Calculated properties

At the r2SCAN+rVV10 with HSE06 band edges level, a Li dopant on a Zn site (Li_Zn) in tetragonal BeZn₃Te₄ [I4̄2m] (lattice site 2a (0 0 0), growth environment most favourable for its incorporation) shows a defect formation energy E^f for a mid-gap Fermi level of -0.44 eV.
According to r2SCAN+rVV10 with HSE06 band edges, Ag vacancy in CaAgBi [P63mc] (in the growth that favours it most) (remark: Its formation energy is below zero at every Fermi level, so either the crystal takes up this defect in bulk, or a competing phase that would limit it isn't listed) has a defect formation energy E^f for a mid-gap Fermi level of -0.44 eV.
According to r2SCAN+rVV10, monoclinic PdGeTe₃ [C2/m] has a shortest Ge–Te distance of 2.59 Å and a shortest Pd–Te distance of 2.62 Å.
At the r2SCAN level, a (110)-oriented surface of cubic Fe₄UP₁₂ [Im3̄] (terminated by 2 P, with Fe₂P₂ beneath, from the bulk band edges) shows a valence band maximum below the vacuum level of 5.15 eV.
At the r2SCAN level, a (210)-oriented surface of CsCl-type silver fluoride (terminated by half a layer of F, with Ag beneath) shows a surface energy per unit area of 0.48 J/m².
According to r2SCAN, a (0001)-oriented surface of rhombohedral Ti₄C₃O [R3̄m] (terminated by half a layer of O, with Ti beneath) has a workfunction of 4.45 eV.
At the HSE06 level, As on Ge's site in Ge5Si11 [P1] (site 1a at 0.0 0.87 0.37) (remark: further charges may be stable) shows a transition level ε(+/0) measured from the VBM of 1.05 eV and a transition level ε(+/0) measured down from the CBM of 0.02 eV.
At the r2SCAN+rVV10 level, a (101)-oriented surface of tetragonal MgCu₂SiTe₄ [I4̄2m] (terminated by half a layer of Mg, with Te beneath) shows a scalar surface stress ½ Tr f (positive if tensile) of 0.3 N/m.
According to HSE06, a Ti-site vacancy (V_Ti) in tetragonal TiMg₃SrN₄ [I4₁/a] has a transition level ε(2−/3−) measured from the VBM of 2.01 eV, a transition level ε(2−/3−) measured down from the CBM of 1.58 eV, a transition level ε(3−/4−) measured from the VBM of 2.30 eV and a transition level ε(3−/4−) measured down from the CBM of 1.30 eV.
According to r2SCAN+rVV10 with HSE06 band edges, Te vacancy in GeAs2Te4 [R-3m] (site 6c at 0 0 0.13, in the growth that favours it most) (remark: further charges may be stable) has a defect formation energy E^f for a mid-gap Fermi level of 1.41 eV.
At the r2SCAN level, a (010)-oriented surface of orthorhombic AlCo₃Y₃ [Cmcm] (terminated by 2 Y, with Co beneath) shows a surface energy per unit area of 1.19 J/m².
According to r2SCAN+U, a (100)-oriented surface of double perovskite NbCoSr₂O₆ [Fm3̄m] (Sr₂O₂-terminated, with CoNbO₄ beneath, from the bulk band edges) has an electron affinity χ of 1.59 eV.